Calculated properties

rev-vdW-DF2 gives the reaction Ta((CH3)3CN)(N(CH3)2)* → Ta(N(CH3)2)* + (CH3)3CN* on Al-terminated Al3Ta(110) precovered with 17.2 Al per nm² (1.4 nm² cell) (remark: the barrier may be too high, as the path starts above the reactants' lowest state; the saddle has no imaginary mode on a rigid slab; the surface itself rearranges; a lower path, on which other bonds change too, may exist) a Ta-N distance in the transition state (breaking bond) of 3.17 Å, a net Bader charge on the adsorbate in the transition state of -1.90 e and a zero-point correction to the forward barrier of -0.01 eV.